At the DFT-r2SCAN level, MnNiPd₁₄ [P4/mmm, no. 123] shows a shortest Ni–Pd distance of 2.71 Å, a shortest Pd–Pd bond length of 2.72 Å and a shortest Mn–Pd distance of 2.73 Å.
According to DFT-r2SCAN, Al₃CaPd₂ [P6/mmm, no. 191] has a shortest Pd–Al distance of 2.61 Å and a shortest Ca–Pd distance of 3.15 Å.
At the DFT-r2SCAN level, EuN₄Ta₂ [Cmcm, no. 63] shows a shortest Ta–N distance of 1.99 Å and a shortest Eu–N distance of 2.45 Å.
According to r2SCAN+U, Fe₅NiO₈ [C2/m, no. 12] has a shortest Fe–O distance of 1.88 Å and a shortest Ni–O distance of 2.07 Å.
At the DFT-r2SCAN level, H₆LiNaSr₂ [Fm-3m, no. 225] shows a shortest Li–H distance of 1.87 Å, a shortest Na–H distance of 2.07 Å and a shortest Sr–H distance of 2.79 Å.
According to DFT-r2SCAN, HoRhSn [P-62m, no. 189] has a shortest Rh–Sn distance of 2.74 Å and a shortest Ho–Rh distance of 2.96 Å.
At the DFT-r2SCAN level, AgPdPtSc [Pmmm, no. 47] shows a shortest Pd–Ag distance of 2.79 Å and a shortest Sc–Pt distance of 2.79 Å.
At the DFT-r2SCAN level, F₈H₂K₂Pd [P2₁/c, no. 14] shows a shortest H–F distance of 0.96 Å, a shortest Pd–F distance of 1.91 Å and a shortest K–F distance of 2.65 Å.
According to DFT-r2SCAN, CNSc₄Se₂ [P2/m, no. 10] has a shortest Sc–C distance of 2.32 Å, a shortest Sc–N distance of 2.33 Å and a shortest Sc–Se distance of 2.71 Å.
According to DFT-r2SCAN, CaNi5As2 [Immm] has a shortest Ni–As distance of 2.27 Å and a shortest Ca–As distance of 2.92 Å.
At the r2SCAN+rVV10 level, Br₄OW [I4, no. 79] shows a shortest W–O distance of 1.75 Å and a shortest W–Br distance of 2.46 Å.
According to DFT-r2SCAN, La5Y4Mg [P4/mmm] has a shortest La–Mg distance of 3.45 Å and a shortest La–Y distance of 3.65 Å.